Simulation summary

Compound	Symmetry	System	Theory	Remark	Result
near-interfacial N atom occupying one Si site in a stack of SiO2 on the polar planes of 4H-SiC	-	4H-SiC(000-1)/SiO2, C face, interface 2, 0.6 Å inside the SiC, site coordination 4 C	HSE06	one site in one model	spin-only total magnetic moment of the supercell, charge state -3 0.00 μ_B; shortest bond distance from the N atom, to a neighbouring C, charge state -3 1.453 angstrom; IAO charge of the N atom, charge state -3 -0.80 e
anatase TiO2 (I41/amd) doped with Si on 3.12% of the Ti sites (9.1×10²⁰ cm⁻³)	-	regularly spaced neutral dopants, constrained to the pristine r2SCAN cell, no SO coupling	LAK on r²SCAN geometries	not checked against measurements	Ω_cell × rms electron–dopant matrix element Mkk′ for k and k′ 0.66 Å⁻¹ apart at 0.12 eV from the band edge 37 eV Å³
a P vacancy near the interface of Al2O3 on In-terminated InP(001)	-	2.0 Å into the InP from interface 1, the upper cation-terminated (001) face of InP against Al2O3, at a site bonded to 4 In	HISS	one site in one model; includes a wider rearrangement of the stack; not converged with the cell's size; a charge may be bound only by the small cell; the same calculation in HSE06 missed its lab check	effective Hubbard correlation energy U of the defect at charge 0 0.12 eV
bimolecular gas-phase exchange Rh(CH3)3F3 + Al(CH3)3 → Rh(CH3)4F2 + Al(CH3)2F	-	-	PW6B95-D3(BJ)//ωB97X-D3(BJ)	not checked against measurements; a species has a lower, rearranged form	enthalpy of reaction at 298 K -180.6 kJ mol⁻¹
ZrC	Fm-3m	vacancy-assisted Mo migration, at a Zr lattice site with a paired Zr vacancy, rich limits bounded by the pure elements or by spontaneously forming vacancies, no competing compounds included	PBEsol on r²SCAN geometries	the same calculation in r2SCAN missed its lab check; a lower path may be missing; diffusion in real samples may be far faster	Zr-rich activation energy for diffusion via equilibrium vacancies 12.41 eV; C-rich activation energy for diffusion via equilibrium vacancies 11.44 eV
HfO2/SiO2/strained-Si0.75Ge0.25(001) stack (Si in-plane lattice parameter)	-	O atom (bonded to 2 Si at 1.62 to 1.66 Å with an angle of 137°; 3.0 Å from the defect's centre; 0.8 Å into the amorphous SiO2 from the Si0.75Ge0.25/SiO2 interface at the channel's lower face) at a Si dangling bond (backed by two Ge and one O) with added OH (charge 0; 0.4 Å into the amorphous SiO2 from the Si0.75Ge0.25/SiO2 interface at the channel's lower face) in a stack	PBEsol ΔSCF on HSE06 geometries	atoms' shifts narrowly missed their lab check; one small model of the interface; the alloy is an ordered stand-in	O 1s CLS vs. the same atom with the defect absent 0.23 eV; initial-state O 1s binding energy shift relative to the same atom in the defect-free structure 0.30 eV; final-state relaxation contribution to the O 1s BE shift vs. the same atom with no defect -0.07 eV
RhSi	Pnma	dissolved Zr, rich limits set by the pure elements or spontaneous vacancies, ignoring other compounds	RPBE on r²SCAN geometries	the same calculation in r2SCAN missed its lab check; may not be converged with the cell's size; this route is in doubt	Rh-rich equilibrium activation enthalpy of diffusion via V_Rh, with its most stable site as the zero of energy 6.51 eV; Q (V_Rh mechanism, equilibrium, Si-rich, from the most stable site) 3.22 eV
4H-SiC	P63mc	O on C's site next to Si on C's site, 4H polytype, charge +1, spin 1/2, on the hexagonal site of C and the quasi-cubic site of C, about Cs symmetry, nucleus: C with 4 Si at 1.87 to 1.88 Å, 1.87 Å from the atom with the most spin	PBEsol on HSE06 geometries	this charge is never the stable one	carbon-13 contact hyperfine coupling 6.21 MHz; anisotropic ¹³C HFC A_aniso (A∥ = A_iso + 2A_aniso) 3.54 MHz; net spin within the atom's Voronoi cell 0.043 electrons
bare Ru(0001) surface	-	surface Ru atom (bonded to 9 Ru, and to C and W of the adsorbate; level with the adsorbate-free surface's top heavy atom; one of 2 alike) beside the adsorbed product of the step W(CO)6 → W(CO)5* + CO*, adsorption density 0.99 nm⁻²	r²SCAN on r²SCAN+rVV10 geometries	the product may have lower forms	initial-state Bader charge of Ru (no core hole) -0.07 e; QTAIM charge of Ru in the presence of the core hole, including the hole's charge -0.35 e
aqueous [WOCl(OH)4]²⁻	-	octahedral, doublet	ωB97M-V/SMD//B3LYP-D4 with no outer waters	-	ε_HOMO -7.011 eV; E_LUMO (possibly a diffuse state) 0.869 eV; implicit solvation energy -863.6 kJ mol⁻¹; dipole moment about the center of mass 2.95 D
MoSi2	P6222	C40-type, sheared along [1-100] on the (11-21) plane, remaining stresses relaxed to zero	PBEsol	treated as a metal, though r2SCAN gives it a small gap	shear stress (true) at 21% applied shear strain 23.5 GPa; shear stress (true) at 22.8% applied shear strain 23.1 GPa; shear stress (true) at 24.5% applied shear strain 22.3 GPa
OH adsorbed on GaN(10-10), with one NH2 on each top Ga and one H on each top N	-	coverage 1.01 per nm², reacted: its O on 1 Ga, H2N came loose from the slab, and in the surface 1 Ga-N bond opened	rev-vdW-DF2//r²SCAN+rVV10	not checked against measurements; other products may be lower	ΔE_ads, reactive, from the gas phase (exothermic < 0) -1.39 eV